Simulation summary

Formula & Functional & Remark & Hf–H bond distance in the adsorbate [Å] & Longest C-C bond length in the adsorbate [Å] & Hf–O bond distance in the adsorbate [Å] & C–O bond distance in the adsorbate [Å] \\
\hline
Hf(cyclo[C(CH2)CHCHCHCH])(CH3O)(MeCp)(CH3) adsorbed on Hf/N-terminated HfN(100) & rev-vdW-DF2 & an adsorbate's ring lies on the surface, and has nearly left its metal & 2.22 & 1.49 & 2.16 & 1.41 \\